Computed values

Formula, Space group, Case, Theory, Result
Ga3AlPAs3, Amm2, "+1.5% biaxial strain in the (001) plane, other dimensions held", GFN1-xTB (tight binding), E_strain 3.906 meV per atom; average in-plane stress (tensile positive) 1.811 GPa
Ca3Cu2Zn2P4, P-3m1, -4.5% uniaxial strain along [0001], r2SCAN+rVV10, E_strain 13.22 meV per atom; uniaxial stress (tension positive) -5.098 GPa
In4NPAs2, R3m, "+2% uniaxial strain along [1-100], other dimensions held", GFN1-xTB (tight binding), E_strain 2.425 meV per atom; uniaxial stress (tension positive) 1.588 GPa
orthorhombic CaSr₂BaSe₄, Cmmm, -1.5% biaxial strain in the (010) plane, PBEsol, E_strain 5.121 meV per atom; average in-plane stress (tensile positive) -1.910 GPa
β-Si₃N₄, -, +3.38% shear strain between [0001] and [1-100], PBEsol, E_strain 3.601 meV per atom; shear stress 3.259 GPa
orthorhombic Au₂BaP₄, Fddd, +1% biaxial strain in the (010) plane, N12, E_strain 0.574 meV per atom; average in-plane stress (tensile positive) 0.493 GPa
tetragonal AlGaIn₂N₄, P4̄2m, -1% biaxial strain in the (001) plane, GFN1-xTB (tight binding), E_strain 0.980 meV per atom; average in-plane stress (tensile positive) -1.104 GPa
tetragonal In₆TiHfSc₄, I4/mmm, +2.25% biaxial strain in the (001) plane, PET-OMat-S (machine-learned potential), E_strain 5.435 meV per atom; average in-plane stress (tensile positive) 1.741 GPa
hexagonal TlY₂CsSe₄, P6̄m2, +1% uniaxial strain along [0001], PET-MAD-S 1.6 (machine-learned potential), E_strain 0.570 meV per atom; uniaxial stress (tension positive) 0.591 GPa
rhombohedral Al₅P₃Sb₂, R3m, "-4.5% biaxial strain in the (10-10) plane, other dimensions held", PBEsol, E_strain 52.52 meV per atom; average in-plane stress (tensile positive) -8.240 GPa
BaZnBO3F, P-6, "+3% biaxial strain in the (11-20) plane, other dimensions held", PBEsol, E_strain 13.53 meV per atom; average in-plane stress (tensile positive) 4.945 GPa
monoclinic Pb₂Tl₂S₃, C2/m, +2% biaxial strain in the (001) plane, rVV10, E_strain 4.459 meV per atom; average in-plane stress (tensile positive) 1.229 GPa